| compound | system | functional | remark | result |
|---|---|---|---|---|
| 180° domain boundary on (10-10) in wurtzite Al0.917Yb0.083N | the zigzag inversion boundary IDB*, one random arrangement of 216 sites | r2SCAN on r2SCAN+rVV10 geometries | not checked against measurements | domain wall energy 191 mJ/m²; mean ΔEDW,mig (flat wall, single step) 527 mJ/m² |
| ClF3 adsorbed on OH-terminated amorphous Al2O3 (7.2 OH nm⁻²) | coverage 0.90 per nm², reacted: split into OFCl (with O from the surface, unbound) and 2 × F (on Al), 2 Cl-F bonds opened | ωB97M-V//r2SCAN+rVV10 | not checked against measurements; one small patch, and a learned potential made the glass; the surface is metastable, as it has a lower form; other products may be lower | adsorption energy of the reacted state relative to the gas-phase molecule (negative if exothermic) -2.71 eV |
| CH3N(CH2)CH2C(CH2)O* → CH2C(CH2)O* + CH3NCH2* on Cu(111) | - | rev-vdW-DF2 | this method missed its lab check | activation barrier relative to the adsorbed reactant 1.19 eV |
| the gas-phase reaction SnEt2 → SnEt + Et | - | r2SCAN-D4//PBE0-D3(BJ) | - | BDE_298 190.4 kJ mol⁻¹ |
| a-InGaZnO (In:Ga:Zn = 5:1:6) | In atom (bonded to 5 O at 2.08 to 2.31 Å), defect-free, quenched sample 4 | r2SCAN with semicore states | such values missed their lab check, which had only other elements; a learned potential made the glass; the sign means little, as η is near 1 | indium-115 quadrupolar coupling C_Q -275 MHz |
| an extra Ru atom in amorphous SiBCN with 8% H | mean over cells' lowest sites | r2SCAN+rVV10 on r2SCAN geometries | not checked against measurements; the glass is a bond-switching model; the guest binds to a flaw of the glass in some cells; charge or spin leaves the guest in some cells | (2+/1+) defect level above the top of the valence band 0.34 eV; (1+/0) defect level above the top of the valence band 0.67 eV |
| P42/nmc tetragonal Hf0.5Zr0.5O2 containing 6.25% cerium on the metal sites | clamped to the polar phase's (001) plane at -1% biaxial strain, in its own lowest orientation, one quasi-random Hf15Zr15Ce2O64 cell | DFT-PBEsol | the same calculation in r2SCAN+rVV10 missed its lab check | relative energy with respect to the ferroelectric Pca2_1 film 36.3 meV per formula unit |
| Pt(CH3)2* + O* → Pt(CH2)(CH3)* + OH* step on the (111) surface of Pt | - | harmonic transition-state theory on r2SCAN+rVV10//rev-vdW-DF2 | the same calculation in rev-vdW-DF2 missed its lab check on barriers | log10 of the forward rate constant in site⁻¹ s⁻¹ at 200 °C and unit coverages 0.6; log10 of the forward rate constant in site⁻¹ s⁻¹ at 300 °C and unit coverages 2.6; log10 of the forward rate constant in site⁻¹ s⁻¹ at 400 °C and unit coverages 3.9; log10 of the reverse rate constant in s⁻¹ at 300 °C, per site at unit coverages 0.4 |